DFT results

Calculations on InTa(PO4)2(SO4) [Cc] with r²SCAN yield an enthalpy of formation of -2.2 eV/atom.